Computed values

Within r2SCAN shifted to the HSE06 gap + SOC, BaUZrO6 [P-31c] is found to have a refractive index extrapolated to infinite wavelength of 1.92, an electronic contribution to the dielectric constant of 3.70, an optical constant n at 589 nm of 1.96, a birefringence Δn at long wavelengths of 0.143, a double refraction for 589 nm light of 0.159 and a constringence of 30.
Hf4GaGe [I422] was studied in DFT-r2SCAN, where its DOS at the Fermi level (SOC included) equals 0.57 per eV per atom.
Cs2H2P2O7 [C2/c] was studied in DFT-r2SCAN, where its elastic stiffness C11 equals 35.2 GPa, its elastic stiffness C12 equals 14.1 GPa, its elastic stiffness C13 equals 14.0 GPa, its elastic stiffness C22 equals 60.8 GPa, its elastic stiffness C23 equals 20.1 GPa and its elastic stiffness C33 equals 37.8 GPa.
Within DFT-r2SCAN, Sc5Mg4Zr [P4/mmm] is found to have a free-carrier plasma frequency of 2.18 eV, a square root of the mean-square Fermi velocity of 2.09 ×10⁵ m/s, a product of resistivity and mean free path of 25.2 ×10⁻¹⁶ Ω m², a lowest free-carrier plasma energy of 1.49 eV, a maximum plasma frequency of 2.45 eV and a ρ × λ (best axis) of 20.0 ×10⁻¹⁶ Ω m².
UTc2Cu [P4/mmm] was studied in DFT-r2SCAN, where its principal EFG component Vzz at the Tc site equals -12.7 ×10²¹ V/m², its asymmetry parameter η of the Tc EFG tensor equals 0.29, its modulus of the technetium nuclear quadrupole coupling e²Qq/h equals 39.5 MHz, its highest pure quadrupole resonance frequency of technetium equals 6.54 MHz, its principal EFG component Vzz at the Cu site equals -1.77 ×10²¹ V/m² and its asymmetry parameter η of the Cu EFG tensor equals 0.00.
Na2CeInSe4 [P2/m] was studied in r2SCAN+rVV10, where its number of electrons in occupied 4p states per Se atom equals 4.8 and its Se 4p-band center vs. EF (occupied states) equals -2.82 eV.
Within DFT-r2SCAN, Pu2Ni2Sn [P4/mbm] is found to have an E_f of -0.4 eV/atom.
ZrRhAu [I4mm] was studied in DFT-r2SCAN, where its real part ε1 of the complex permittivity for 633 nm light equals 13 and its imaginary part of the dielectric function at 633 nm equals 11.
Sr2GaGeN [P21/m] was studied in DFT-r2SCAN, where its ratio of bulk to shear moduli (K/G) equals 1.46, its longitudinal wave speed cL equals 4.65 km s⁻¹, its transverse wave speed cT equals 2.78 km s⁻¹, its Debye sound velocity vD equals 3.08 km s⁻¹, its ΘD equals 321 K and its minimum phonon thermal conductivity equals 0.70 W/m-K.
Within DFT-r2SCAN, LaPd2Al8 [C2/m] is found to have a first-neighbor distance r(Pd–Al) of 2.51 Å and a first-neighbor distance r(La–Al) of 3.21 Å.
Within DFT-r2SCAN, WCoB [P21/m] is found to have an electronic DOS at the Fermi energy of 0.46 per eV per atom.
NaBaP3O6N3H3 [C2/m] was studied in DFT-r2SCAN, where its effective mass of electrons equals 0.52 m_e.
CoNi5Pt2 [I4/mmm] was studied in DFT-r2SCAN, where its free-carrier plasma frequency equals 6.23 eV, its square root of the mean-square Fermi velocity equals 4.08 ×10⁵ m/s, its product of resistivity and mean free path equals 6.79 ×10⁻¹⁶ Ω m², its lowest free-carrier plasma energy equals 5.67 eV, its maximum plasma frequency equals 6.49 eV and its ρ × λ (best axis) equals 6.26 ×10⁻¹⁶ Ω m².
C13H9AuCl3N [P-1] was studied in r2SCAN+rVV10, where its average N Bader charge equals -1.24 e, its average H Bader charge equals 0.09 e, its average Au Bader charge equals 0.87 e, its average C Bader charge equals 0.06 e and its average Cl Bader charge equals -0.41 e.
CuGaAl6 [P4/mmm] was studied in DFT-r2SCAN, where its optical reflectivity R at 450 nm equals 85 %, its optical reflectivity R at 550 nm equals 84 %, its optical reflectivity R at 633 nm equals 82 % and its optical reflectivity R at 650 nm equals 81 %.
Ta2VRh5 [Pbam] was studied in DFT-r2SCAN, where its largest sphere-integrated spin magnetisation equals 1.39 μ_B and its stabilization energy of the best altermagnetic state over the best competing magnetic state equals -22 meV per magnetic atom.